First-principles data

At the r2SCAN+rVV10 level, a surface Zn atom (bonded to H and 3 O; 1.2 Å below the adsorbate-free surface's top heavy atom) beside reacted trisilylamine (split into H8NSi3 (on O and Zn) and H (on Zn)) on hydroxylated wurtzite ZnO(0001), with 5.6 bridging OH per nm² (coverage 0.92 per nm²) (remark: the slab has an unscreened polarization field; other products may be lower) shows a r(Zn-H) of 1.61 angstrom, a min. Zn-O bond distance of 1.97 angstrom and a maximum Zn–O bond length of 2.03 angstrom.